We ran r²SCAN+rVV10 on Pm-3m SrMg(111) on P63/mmc AlTi4N3(0001) and found that its work of separation is 2.45 J m⁻², its shortest interatomic distance across the interface is 2.91 angstrom and its Φ(film) − Φ(substrate) is -1.90 eV. When β-Al0.75In0.25GaO3/β-AlIn0.5Ga0.5O3 on β-AlIn0.5Ga0.5O3(−201) is calculated with a dielectric-dependent hybrid + SOC, the CBM of the second layer relative to the first layer is -0.130 eV, the calculated band gap of the first layer is 5.38 eV and the calculated band gap of the second layer is 5.14 eV. When a film of tetragonal ZnSnAs2(110) on monoclinic BiSe2(100) is calculated with r²SCAN+rVV10, the work of separation is 0.932 J m⁻², the shortest interatomic distance across the interface is 2.44 angstrom and the dipole-induced potential shift at the interface is -0.654 eV. When a film of hexagonal YSi2(11-20) on rhombohedral Ge4As2Te7(0001) is calculated with r²SCAN+rVV10, the shortest interatomic distance across the interface is 3.11 angstrom and the dipole-induced potential shift at the interface is -0.374 eV. We ran an estimate of the branch point (r²SCAN) on beta-NaFeO2-type zinc germanium nitride and found that its charge neutrality level (CNL) measured from the top of the valence band is 1.92 eV. When 1L-arsenene/1L-HfNI is calculated with r²SCAN+rVV10 with HSE06 band edges (remark: this method failed a lab check: barrier for holes), the VBM of the bottom layer relative to the top layer is 0.388 eV. When Fm-3m Rb2Te(111) on P-3m1 SrZn2P2(0001) is calculated with r²SCAN+rVV10 with HSE06 band edges, the VBM of the film relative to the substrate is -1.02 eV and the CBM of the film relative to the substrate is 0.0570 eV. We ran r²SCAN+rVV10 with HSE06 band edges on the monoclinic NdNbO4(010)/cubic Si(110) heterojunction, lattice match 3 (remark: 4f levels left out) and found that its VBM of the film relative to the substrate is -3.92 eV and its CBM of the film relative to the substrate is 0.150 eV. When a film of cubic ZnS(110) on cubic Rb3AuO(110) is calculated with r²SCAN+rVV10, the work of separation is 0.970 J m⁻², the shortest interatomic distance across the interface is 1.86 angstrom and the dipole-induced potential shift at the interface is 3.82 eV. We ran r²SCAN+rVV10 with HSE06 band edges on the orthorhombic MoO3(100)/tetragonal CaGeN2(110) heterojunction and found that its VBM of the film relative to the substrate is -2.39 eV and its CBM of the film relative to the substrate is -3.20 eV. When a film of orthorhombic Te2SO7(010) on orthorhombic OsAs2(101) is calculated with r²SCAN+rVV10, the work of separation is 0.254 J m⁻², the shortest interatomic distance across the interface is 2.20 angstrom and the dipole-induced potential shift at the interface is -0.231 eV. We ran r²SCAN+rVV10 with HSE06 band edges on Fm-3m NdN(100) on P42/mnm SnO2(100) (remark: 4f levels left out) and found that its VBM of the film relative to the substrate is 3.57 eV and its CBM of the film relative to the substrate is 1.21 eV. When Cmc21 BaMgF4(010) on I-42d CuGaSe2(101), fit 2 is calculated with r²SCAN+rVV10, the work of separation is 0.215 J m⁻², the shortest interatomic distance across the interface is 2.26 angstrom and the dipole-induced potential shift at the interface is -0.219 eV. When a film of orthorhombic BaZnOS(010) on cubic GaAs(100) is calculated with r²SCAN+rVV10, the work of separation is 0.531 J m⁻², the shortest interatomic distance across the interface is 2.65 angstrom and the dipole-induced potential shift at the interface is -0.489 eV. When a film of cubic LiAlGe(110) on hexagonal MoSe2(0001) is calculated with r²SCAN+rVV10, the work of separation is 0.345 J m⁻², the shortest interatomic distance across the interface is 2.73 angstrom and the dipole-induced potential shift at the interface is -0.447 eV. We ran r²SCAN+rVV10 on a film of trigonal Ag2F(01-11) on tetragonal Mo2N(101) and found that its shortest interatomic distance across the interface is 1.98 angstrom and its Φ(film) − Φ(substrate) is 1.09 eV. When the orthorhombic Cs2Se3(110)/tetragonal CuInSe2(101) heterojunction is calculated with r²SCAN+rVV10 with HSE06 band edges, the VBM of the film relative to the substrate is -0.125 eV and the CBM of the film relative to the substrate is 0.772 eV. When the orthorhombic PbZrO3(100)/cubic ZrOS(110) heterojunction, lattice match 2 is calculated with r²SCAN+rVV10 with HSE06 band edges, the VBM of the film relative to the substrate is 0.612 eV and the CBM of the film relative to the substrate is 0.663 eV. When amorphous SiO2/HfO2 with an oxide layer of 75% Ca and 25% Tm is calculated with r2SCAN (remark: a learned potential made the glass), the gate threshold voltage shift is -0.777 V, the thickness increase is 2.16 angstrom and the E_form per cation w.r.t. crystalline oxide is -0.443 eV. When MnNi5 in Cmmm is calculated with r2SCAN, the first-step aluminum uptake by weight of starting material is 5.2 %. We ran r²SCAN+rVV10 with HSE06 band edges on I4/mcm Nb5Si3(110) on Ima2 Ca2Al2O5(010) (remark: this method failed a lab check: a barrier's change between two metals on one substrate) and found that its n-type Schottky barrier height is 1.40 eV and its p-type Schottky barrier height is 3.89 eV. We ran r²SCAN+rVV10 with HSE06 band edges on cubic Ni(111) on hexagonal ZnO(0001)A (remark: this method failed a lab check: a barrier's change between two metals on one substrate) and found that its n-type Schottky barrier height is 0.690 eV and its p-type Schottky barrier height is 1.83 eV. In experiments on Ni on ZnO, the Schottky barrier for electrons is 0.613 eV (MBE film on sapphire, I-V). When a (021)-oriented TiMo surface in Cmmm is calculated with r2SCAN, the γ_surf is 2.48 J m⁻². When Fm-3m Pt(111) on P6/mmm SrPd5(0001) is calculated with r²SCAN+rVV10, the work of separation is 3.53 J m⁻², the shortest interatomic distance across the interface is 2.72 angstrom and the Φ(film) − Φ(substrate) is 0.626 eV.